Simulation summary

1. gallium nitride (GaN), vacant N site, charge 0, spin 1/2, about Cs symmetry, nucleus: Ga with 3 N at 1.94 to 2.00 Å, 2.96 Å from the atom with the most spin: HSE06 hybrid DFT (remark: the isotropic part lacks core polarization) ⁶⁹Ga isotropic hyperfine coupling 653 MHz, ⁶⁹Ga anisotropic hyperfine parameter b (A∥ = a + 2b) 28.4 MHz